Rb₃Se₅ (#1) by hybrid DFT (HSE06) => calculated least direct gap 1.73 eV
Sr2ZnSi (P21/m) by DFT (r2SCAN) => energy of formation -0.4 eV/atom